DFT results

compound; system; method; remark; s-orbital spin population in the atom's PAW sphere [electrons]; p-projected spin density integrated over the atomic PAW sphere [electrons]
low-density a-InGaZnO4 model with ρ = 5.24 g·cm⁻³; "O atom (neighbours Ga at 1.83 Å (which has 4 O), Ga at 1.87 Å (3 O), In at 2.34 Å (5 O); 2.72 Å from the defect) at an O vacancy (charge +1; the missing O was bonded to 2 Ga and 1 Zn; nearest metals Ga at 1.8 Å, Zn at 2.1 Å, Ga at 2.7 Å, Zn at 3.1 Å and Zn at 3.6 Å)"; DFT (r2SCAN); "a learned potential made the glass; this form is never the stable one in HSE06"; 0.007; 0.042